Calculated properties

| formula | symmetry | method | calculated electronic band gap [eV] |
|---|---|---|---|
| Ta₂NiGe | P2₁/m | HSE12 | 0.00 |